DFT results

crystal & symmetry & system & theory & remark & result & experiment \\
\hline
t-zirconia & - & uniaxially strained by +3% along [110] & PBE & - & calculated E$_g$ (direct) 3.904 eV & ZrO2 (tetragonal, P42/nmc): smallest direct gap 5.87 eV (film, nanostructure, 5 nm layers in Al2O3 nanolaminate, Al2O3 absorption subtracted, optical transmission and reflection) \\
SnPb$_4$Se$_5$ & I$\bar{4}$m2 & using the ZnPb$_4$Se$_5$ cell parameters & r2SCAN & - & calculated bandgap energy 0.00 eV & - \\
ordered AlSe$_{0.875}$S$_{0.125}$ & P3m1 & - & PET-MAD-S 1.6+D3(BJ) (machine-learned potential) & - & G$_H$ 22.70 GPa; Young's modulus (Voigt–Reuss–Hill average) 56.55 GPa; elastic modulus C$_{11}$ 101.5 GPa; elastic modulus C$_{12}$ 26.39 GPa; elastic modulus C$_{13}$ 10.91 GPa; elastic modulus C$_{33}$ 54.12 GPa & - \\
In$_2$NSe & R$\bar{3}$m & using the In$_2$NTe cell parameters & PW91 & - & density of states within about 0.2 eV of the Fermi energy 0.296 states/eV per atom; Fermi velocity averaged over the Fermi surface 8.242 10⁵ m/s & - \\
SnGe$_4$SSe$_4$ & C2/m & - & PBEsol & - & shortest Sn–X distance (X in the first shell) 2.878 Å; maximum first-shell bond length around tin 2.902 Å & - \\
Ni2In-type MnNiGe & - & -1% (0001) biaxial strain & PBE & - & length of lattice vector a 4.044 Å; c 5.287 Å; density 8.261 g/cm3; average nearest-neighbor distance 2.438 Å; shortest Ge–X distance (X in the first shell) 2.335 Å; maximum first-shell bond length around germanium 2.683 Å & unstrained MnNiGe (NiAs type, P63/mmc): a = 4.06 Å \\
WMo2Si6 & C222 & - & PBEsol & - & frequency of the lowest Γ-point optical mode (negative values denote imaginary frequencies) 170.2 cm⁻¹ & - \\
Cd3PbSe4 & Amm2 & - & AM05 & doubtful: the gap is so narrow that the bands may be inverted & hole effective mass m$_h$* harmonically averaged over directions 0.721 m_e & - \\
CuZnO$_2$ & P4mm & - & r2SCAN+rVV10 & - & density of states within about 0.2 eV of the Fermi energy 0.206 states/eV per atom; Fermi velocity averaged over the Fermi surface 5.725 10⁵ m/s & - \\
ordered Mg$_{0.75}$Zn$_{0.25}$O & Pm$\bar{3}$m & - & PBE & doubtful: it includes the strain energy of another functional's geometry & energy per atom referenced to the R$\bar{3}$m structure -4.30 meV per atom & - \\
InScO$_3$ & P3m1 & - & PBEsol & - & G$_H$ 40.94 GPa; Young's modulus (Voigt–Reuss–Hill average) 112.7 GPa; elastic modulus C$_{11}$ 273.4 GPa; elastic modulus C$_{12}$ 160.9 GPa; elastic modulus C$_{13}$ 100.4 GPa & - \\
ZrVN$_2$ & P4/mmm & - & PBEsol & doubtful & near-E$_F$ spin polarization 25.39 %; largest local spin magnetic moment μ$_{spin}$ 0.520 Bohr magnetons & - \\
beta-MnNi & - & - & CHGNet 0.3.0 (machine-learned potential) & - & G$_H$ 26.74 GPa; Young's modulus (Voigt–Reuss–Hill average) 75.52 GPa; elastic modulus C$_{11}$ 159.5 GPa; elastic modulus C$_{12}$ 135.4 GPa; elastic modulus C$_{44}$ 45.12 GPa; Poisson's ratio (Voigt–Reuss–Hill average) 0.412 & - \\
ordered Hg$_{0.5}$Zn$_{0.5}$S & P6$_3$mc & - & PBE0@PBE & - & calculated bandgap energy 2.06 eV & - \\
InGaAlN3 & Cm & +1.2% biaxial strain in the (010) plane & PBE & - & atomic volume 12.9 Å^3/atom & - \\
Sr$_2$ZrTiO$_6$ & I4/m & - & PBEsol & - & calculated bandgap energy 2.73 eV & - \\